N1 W1 [Pm$\bar{3}$m], sulfur diffusing interstitially, in its equilibrium configuration S kicks out a host N atom and occupies its site by r2SCAN+rVV10 on rescaled r2SCAN geometries (remark: not checked against measurements; the lowest interstitial has a host atom off its site, which may take a high barrier to reach; in the undisturbed crystal it would dissolve less, bind to vacancies more strongly and perhaps move faster; a lower path may have been missed) → migration barrier for diffusion in three dimensions (without zero-point energy) 4.76 eV, migration barrier for diffusion in three dimensions (with zero-point energy from r2SCAN) 4.73 eV
Fe [Im$\bar{3}$m], chlorine diffusing interstitially, FM by r2SCAN on rescaled RPBE geometries (remark: not checked against measurements; the small cell strains the interstitial, raising its energy; the small cell strains the saddle, raising its energy; this functional tends to overestimate metals' moments) → migration barrier for diffusion in three dimensions (without zero-point energy) 0.41 eV, migration barrier for diffusion in three dimensions (with zero-point energy from RPBE) 0.40 eV
N3 Ta4 [I4/mmm], hydrogen diffusing interstitially by PBEsol on rescaled r2SCAN geometries (remark: not checked against measurements) → migration barrier for diffusion in three dimensions (without zero-point energy) 3.49 eV, migration barrier for diffusion in three dimensions (with zero-point energy from r2SCAN) 3.62 eV
Mo1 Si2 [I4/mmm], hydrogen diffusing interstitially by r2SCAN+rVV10 on rescaled r2SCAN geometries (remark: not checked against measurements) → migration barrier for diffusion in three dimensions (without zero-point energy) 0.78 eV, migration barrier for diffusion in three dimensions (with zero-point energy from r2SCAN) 0.74 eV
Si2 Ti1 [Cmcm], helium diffusing interstitially by PBEsol on rescaled r2SCAN geometries (remark: not checked against measurements; reaching this path from the most stable site may cost more) → migration barrier for diffusion in three dimensions (without zero-point energy) 1.63 eV, migration barrier for diffusion in three dimensions (with zero-point energy from r2SCAN) 1.57 eV
W [Pm$\bar{3}$n], bromine diffusing interstitially by r²SCAN (remark: not checked against measurements; the small cell strains the saddle, raising its energy) → migration barrier for diffusion in three dimensions (without zero-point energy) 0.76 eV, migration barrier for diffusion in three dimensions (with zero-point energy) 0.74 eV
Ti [P6$_{3}$/mmc], argon diffusing interstitially by r²SCAN (remark: not checked against measurements) → migration barrier for diffusion in three dimensions (without zero-point energy) 1.04 eV, migration barrier for diffusion in three dimensions (with zero-point energy) 1.02 eV
Hf1 N1 [Fm$\bar{3}$m], phosphorus diffusing interstitially, in its equilibrium configuration P kicks out a host N atom and occupies its site by PBEsol on rescaled r2SCAN geometries (remark: not checked against measurements; the small cell strains the interstitial, raising its energy; the small cell strains the saddle, raising its energy) → migration barrier for diffusion in three dimensions (without zero-point energy) 2.99 eV, migration barrier for diffusion in three dimensions (with zero-point energy from r2SCAN) 2.96 eV
C1 Hf1 [Fm$\bar{3}$m], chlorine diffusing interstitially, in its equilibrium configuration Cl kicks out a host C atom and occupies its site by r²SCAN (remark: not checked against measurements; a lower path may have been missed) → migration barrier for diffusion in three dimensions (without zero-point energy) 5.41 eV, migration barrier for diffusion in three dimensions (with zero-point energy) 5.41 eV
C1 Mo2 [Pbcn], oxygen diffusing interstitially by PBEsol on rescaled r2SCAN geometries (remark: not checked against measurements; the lowest interstitial has a host atom off its site, which may take a high barrier to reach; in the undisturbed crystal it would dissolve less, bind to vacancies more strongly and perhaps move faster; reaching this path from the most stable site may cost more) → migration barrier for diffusion in three dimensions (without zero-point energy) 2.04 eV, migration barrier for diffusion in three dimensions (with zero-point energy from r2SCAN) 2.00 eV
Ir1 O2 [P4$_{2}$/mnm], nitrogen diffusing interstitially, in its equilibrium configuration N kicks out a host O atom and occupies its site by PBEsol on rescaled r2SCAN geometries (remark: not checked against measurements) → migration barrier for diffusion in three dimensions (without zero-point energy) 2.36 eV, migration barrier for diffusion in three dimensions (with zero-point energy from r2SCAN) 2.30 eV
Co [Fm$\bar{3}$m], bromine diffusing interstitially, ferromagnetic, along the pathway Br substitutes for an Co atom, which is expelled from its site by PBEsol on rescaled RPBE geometries (remark: not checked against measurements; the small cell strains the interstitial, raising its energy; the small cell strains the saddle, raising its energy) → migration barrier for diffusion in three dimensions (without zero-point energy) 0.88 eV, migration barrier for diffusion in three dimensions (with zero-point energy from RPBE) 0.85 eV
Ni2Al3 [P-3m1], He migration by the interstitial mechanism by r2SCAN+rVV10 on rescaled r2SCAN geometries (remark: not checked against measurements) → migration barrier for diffusion in three dimensions (without zero-point energy) 3.99 eV, migration barrier for diffusion in three dimensions (with zero-point energy from r2SCAN) 3.96 eV